1. B5N2P2As (I-4m2): rev-vdW-DF2 calculated widest band gap in the vicinity of the Fermi level 0.412 eV, calculated ε(lowest unoccupied) − ε(highest occupied) 0.412 eV
2. tetragonal WCaO4, Zr on the Ca site (Zr_Ca), doped with 25% zirconium: PBEsol+SOC (remark: doubtful: the moment doesn't fit the electron count, so bands are partly filled on this k-mesh) net magnetic moment of the simulation cell (spin only) 1.172 μ_B, largest on-site spin moment 0.622 μ_B, maximum absolute m_orb over all atomic sites 0.031 μ_B
3. CdHg2ZnS4 (P3m1): HSE06 unit-cell edge length a 4.087 angstrom, c lattice constant 13.45 angstrom, ρ 6.036 g/cm3, average nearest-neighbor distance ⟨dNN⟩ 2.478 angstrom, minimum atomic pair distance r_min 2.347 angstrom
4. ZnCa (P6_3/mmc), Mg on the Ca site (Mg_Ca), doped with 6.25% magnesium: r²SCAN mean density of states in a window of roughly ±0.4 eV centred on EF 0.678 states/eV per atom